DFT results

As2 Ga1 In1, In recoil, CuAu-ordered zinc blende structure, bonded to 4 As, 144-atom cell at 0 K, kicked along [-0.48 -0.73 1], 14° from pointing at a bonded neighbour, on a line that passes 0.6 Å from the As atom 2.5 Å ahead, one trajectory after a recoil of 10.9 eV; RPBE on r2SCAN geometries (remark: not checked against measurements); stored defect energy after relaxation 4.49 eV
Mo1 S2, Mo recoil, 2H polytype, bonded to 6 S, 150-atom cell at 0 K, at r2SCAN+rVV10's lattice, kicked along [-1 0.52 0.48 0.11], 36° from pointing at a bonded neighbour, on a line that passes 0.9 Å from the Mo atom 3.0 Å ahead, one trajectory after a recoil of 32.6 eV; r2SCAN (remark: not checked against measurements; run without spin, though a magnetic state lies lower); stored defect energy after relaxation 8.67 eV
Sb2 Te3, Te recoil, tetradymite structure, bonded to 6 Sb, 140-atom cell at 0 K, at r2SCAN+rVV10's lattice, kicked about 3° off [10-10], 36° from pointing at a bonded neighbour, on a line that passes 1.9 Å from the Sb atom 2.6 Å ahead; r2SCAN molecular dynamics (remark: not checked against measurements); total formation energy of the relaxed defects left by a recoil of 10.9 eV 1.12 eV; total formation energy of the relaxed defects left by a recoil of 11.9 eV 1.12 eV